DFT results

With HSE06 on r2SCAN geometries, we obtain for an O atom (bonded to 1 In, 1 Ga and 1 Zn; 3.22 Å from the defect) at interstitial H (charge +1; as a hydroxyl; nearest metals In at 2.6 Å, In at 2.6 Å, In at 2.8 Å, Ga at 3.3 Å and In at 3.3 Å) in glassy InGaZnO4 (remark: such values missed their lab check; a learned potential made the glass) a ¹⁷O quadrupolar coupling constant C_Q of 4.67 MHz.